Simulation summary

amorphous In-Ga-Zn oxide (In:Ga:Zn = 3:1:1), Zn atom (bonded to 5 O; 3.90 Å from the defect) at an O vacancy holding one H (charge -1; as H on metal; the missing O was bonded to 3 In; nearest metals In at 1.8 Å, In at 2.0 Å, In at 2.5 Å, Zn at 2.6 Å and In at 3.6 Å) by r²SCAN (remark: such values missed their lab check; a learned potential made the glass; metals trap two of the electrons, and in HSE06 such forms are almost never as stable as charge +1) → nuclear quadrupole coupling constant C_Q of ⁶⁷Zn 27.5 MHz, quadrupole asymmetry parameter η 0.75
non-crystalline Al$_2$O$_3$ with 7.2 surface OH groups per square nanometer, reaction O-H* + MoCl5 → O-MoCl4* + HCl at a full inhibitor layer of pivalic acid (bound by tBuCOOH + OH* → C5H9O2* + H2O; 3.6 per nm²), less one molecule per cell,, 10 Pa gas pressure, 1.11 nm² cell by transition-state theory on optB88-vdW//r2SCAN+rVV10 (remark: not checked against measurements; from a constrained structure, not a true saddle; one patch of a glass that a learned potential made; the slab has a lower form; the true top may be higher; with estimated vibrations) → log10 of the net rate per site in s⁻¹ at 250 °C, ignoring competing reactions -4.1, log10 of the net rate per site in s⁻¹ at 400 °C, ignoring competing reactions -3.8, log10 of the net rate per site in s⁻¹ at 550 °C, ignoring competing reactions -3.5
interstitial H in amorphous In-Ga-Zn oxide (In:Ga:Zn = 1:2:1), charge +1, as a hydroxyl whose O is bonded to Ga at 1.89 Å, Zn at 2.00 Å, with the next O 2.12 Å from H by r²SCAN (remark: a learned potential made the glass; this method's wavenumbers just missed their lab check) → harmonic ν(O-H) 3538 cm^-1, O–H bond length 0.976 angstrom, Bader charge of H 0.61 e
non-crystalline HfO$_2$ with 6.7 surface OH groups per square nanometer, inhibitor layer of butanoic acid (bound by nPrCOOH + OH* → C4H7O2* + H2O), simulation cell cross-section 1.19 nm² by r2SCAN+rVV10 (remark: this method missed its lab check on layers' densities and losses; one patch of a glass that a learned potential made) → differential adsorption reaction energy per molecule, 0 → 0.8 molecules/nm² (negative = exothermic) -0.64 eV, differential adsorption reaction energy per molecule, 0.8 → 1.7 molecules/nm² (negative = exothermic) -0.70 eV, differential adsorption reaction energy per molecule, 1.7 → 2.5 molecules/nm² (negative = exothermic) -0.97 eV, differential adsorption reaction energy per molecule, 2.5 → 3.3 molecules/nm² (negative = exothermic) -1.17 eV, differential adsorption reaction energy per molecule, 3.3 → 4.2 molecules/nm² (negative = exothermic) -0.37 eV, differential adsorption reaction energy per molecule, 4.2 → 5 molecules/nm² (negative = exothermic) -0.16 eV
gaseous Cu(CO), name: carbonylcopper by binary-encounter-Bethe (BEB) theory on Hartree-Fock orbitals with an ωB97M-V threshold (remark: not checked against measurements; Hartree-Fock's electronic state may differ from DFT's) → σ$_{ion}$ (total, electron impact, 50 eV) 5.51 Å², σ$_{ion}$ (total, electron impact, 70 eV) 5.93 Å², σ$_{ion}$ (total, electron impact, 100 eV) 6.00 Å², σ$_{ion}$ (total, electron impact, 200 eV) 5.34 Å², σ$_{ion}$ (total, electron impact, 500 eV) 3.64 Å², σ$_{ion}$ (total, electron impact, 1000 eV) 2.39 Å²
interstitial O$_2$ in amorphous InGaZnO_x (In:Ga:Zn = 5:1:6), site: beside a void, form at q = 0: triplet O$_2$, metal bonds: none on either O by HSE06 (remark: a learned potential made the glass; not checked against measurements, and a related check on crystals missed; one site in one model) → (-/0) defect level below the bottom of the conduction band 0.78 eV
formation of [PbCl$_3$]⁻ from [PbCl$_2$(H$_2$O)] and Cl⁻ in water with release of H$_2$O by r2SCAN-D4/SMD//B3LYP-D4 with no outer waters (remark: the same calculation in ωB97M-V/SMD missed its lab check; the method's mean absolute error on like measurements is 8.8 log units) → common logarithm of the equilibrium binding constant at 25 °C 7.5
amorphous multicomponent oxide with In, Ga and Zn cations in a mole ratio of 1:1:2, H atom (neighbours In at 1.82 Å (which has 4 O), In at 1.87 Å (5 O), Zn at 2.20 Å (4 O); nearest O at 2.36 and 2.46 Å) at interstitial H (charge -1; as H on metal; nearest metals In at 1.8 Å, In at 1.9 Å, Zn at 2.2 Å, Zn at 2.9 Å and Zn at 3.2 Å) by LAK on r2SCAN geometries (remark: such values missed their lab check, which had only other elements; a learned potential made the glass; usually not the lowest form at this charge; includes a lasting rearrangement of the glass) → C_Q (e²qQ/h) of ²H 0.072 MHz, quadrupole asymmetry parameter η 0.35
bare β-Si3N4(0001), surface N atom (bonded to N and 2 Si; 1.9 Å below the adsorbate-free surface's top heavy atom) beside adsorbed atomic O, coverage 0.67 per nm² by PBEsol ΔSCF on r2SCAN+rVV10 geometries (remark: its lab check passed, but had no case like this; the surface is metastable, as it has a lower form; a bond of the surface opens) → N 1s binding energy (referenced to the vacuum level of the adsorbate-free surface, calibrated to one measured line) 403.75 eV, N 1s CLS relative to the substrate component 0.94 eV
the gas-phase dissociative electron attachment e⁻ + SI → S + I⁻ by B2GP-PLYP-D3(BJ)//ωB97X-D3(BJ) (remark: not checked against measurements) → E$_{th}$ (thermochemical, 0 K) -0.81 eV
C (Fd$\bar{3}$m), ordered alloy with Ga substituting for 1 of 16 C atoms, charge-neutral C$_{15}$Ga cell with F$\bar{4}$3m symmetry, sheared on the (111) plane in the [11$\bar{2}$] direction, remaining stresses relaxed to zero by r²SCAN (remark: not checked against measurements; earlier instabilities weren't tested) → ideal shear strength (ISS) taken as the first peak in true stress 53.3 GPa, critical engineering shear strain at the stress peak 22.8 %, change in ideal shear strength relative to the pure host -45.4 %
SiCl$_4$ adsorbed on Ru(0001)-(2×2)-O with 0.25 ML O in hcp hollows, molecular adsorbate, areal density 0.99 nm⁻² by r2SCAN+rVV10 (remark: at best metastable, as a reacted form is lower in r2SCAN+rVV10) → closest bonding distance of adsorbate Cl to surface Ru 2.61 angstrom, largest adsorption-induced change in Si-Cl bond length 0.052 angstrom
Al(N(CH$_3$)$_2$)2(Me-amd) adsorbate on the (Al,Co)-terminated CoAl(110) slab, Me-amd: N,N'-dimethylacetamidinate by rev-vdW-DF2 → intra-adsorbate C–C bond length 1.51 angstrom
SiHCH$_2$CHCH$_2$(ads) → CH$_2$CHCH$_2$(ads) + SiH(ads) on mixed-terminated (Co/Si) CoSi(100) by r2SCAN+rVV10//rev-vdW-DF2 (remark: not checked against measurements; the slab's lower magnetic state isn't used) → reaction energy at infinite separation of the adsorbed species 0.37 eV
rearranged form of bare C54-TiSi2(001), after adsorbing 3.8 H per nm², reaction 1/2 H2(g) → H(surface), 1.57 nm^2 surface supercell by rev-vdW-DF2//r2SCAN+rVV10 (remark: not checked against measurements) → mean energy change of the reaction on going from zero to this coverage -0.14 eV, mean reaction energy between 0.6 nm⁻² and this coverage -0.12 eV
wurtzite CoO(0001) with 5.7 bridging OH per nm² (a model of cobalt's native oxide), bis(ethylcyclopentadienyl)ruthenium adsorbed on a full inhibitor layer of aniline (bound by aniline + OH* → C6H6N* + H2O; 3.6 per nm²), 1.40 nm² cell by optB88-vdW//r2SCAN+rVV10 (remark: not checked against measurements; this method nearly closes the oxide's gap) → adsorption energy for molecular (undissociated) adsorption, negative if favourable -0.96 eV
gas-phase reaction GeCl(OH)3 → GeCl(OH)2 + OH by a collision-limit estimate on ωB97M(2)//PBE0-D3(BJ) (remark: not checked against measurements) → upper limit of log10 k∞ (k∞ in s⁻¹) at 200 °C -29.5, upper limit of log10 k∞ (k∞ in s⁻¹) at 300 °C -21.1, upper limit of log10 k∞ (k∞ in s⁻¹) at 400 °C -15.3
gas-phase ion-pair dissociation e⁻ + OsBr$_4$ → OsBr$_3$⁺ + Br⁻ + e⁻ by B2GP-PLYP-D3(BJ)//ωB97X-D3(BJ) (remark: not checked against measurements; a ground state's spin is unsure) → E$_{th}$ (thermochemical, 0 K) 7.79 eV
tetragonal (P42/nmc) ZrO2 with Ga on 6.25% of the cation sites and compensating vacancies on 1.56% of the O sites, stress-free, one quasi-random Zr30Ga2O63 cell by HSE06 on r2SCAN+rVV10 geometries (remark: not checked against measurements) → computed energy gap (counting any defect levels) 5.53 eV
Pd$_2$Si (P$\bar{6}$2m), randomly distributed Pd vacancies, Pd-site fraction 5%, overall site fraction 3.2/100 by PBEsol → typical Si–Si nearest-neighbor distance 3.36 angstrom, typical d$_{NN}$(Si→Pd) 2.40 angstrom, typical Pd–Pd nearest-neighbor distance 2.78 angstrom
CoS$_2$⁻(g) → CoS(g) + S⁻(g) by ωB97M-V//ωB97X-D3(BJ) (remark: not checked against measurements; a ground state's spin is unsure) → 0 K dissociation energy 3.77 eV
reaction 2 IrAl(s) + Ir(CH2CHCH2)(CO)3(g) → Al2O3(s) + 3 Ir(s) + 19/4 C(s) + 5/4 CH4(g) by r2SCAN+rVV10//rev-vdW-DF2 (remark: this method missed its lab check, putting depositions too far uphill) → E$_{elec}$(products) − E$_{elec}$(reactants) -10.71 eV, ΔG$_{rxn}$ (200 °C, each gas at 1 bar) -9.90 eV, ΔG$_{rxn}$ (300 °C, each gas at 1 bar) -9.74 eV, ΔG$_{rxn}$ (400 °C, each gas at 1 bar) -9.56 eV
one Ag atom on free-standing graphene with a single C vacancy under 2% biaxial tensile strain by HSE06+rVV10 on r2SCAN+rVV10 geometries (remark: the same calculation in r2SCAN+rVV10 missed its lab check) → binding energy at the most stable site, relative to the free atom (positive = bound) 2.32 eV, energy at the top of the pass-through barrier, relative to the atom far from the sheet 0.07 eV, ΔE at the most stable site, relative to an adatom on the defect-free sheet -2.15 eV, transition-state energy for passing through the sheet, relative to an adatom on the pristine sheet 0.25 eV
clean (111) facet of Cu, reaction Hf(OtBu)4 → C16H35HfO4* + H* (by C-H scission; Hf(OtBu)4 = tetrakis(tert-butoxo)hafnium) at a full inhibitor layer of butanethiol (bound by BuSH → C4H9S* + ½ H2; 6.1 per nm²), less one molecule per cell,, simulation cell cross-section 1.48 nm² by optB88-vdW//r2SCAN+rVV10 (remark: not checked against measurements; a surface atom is drawn up, over an unknown barrier; an unconfirmed saddle) → transition-state energy referenced to the reactants at infinite separation 1.24 eV, transition-state energy relative to the adsorbed state 2.47 eV, TS energy on the inhibited surface relative to that on the uninhibited surface, each at its best site 1.09 eV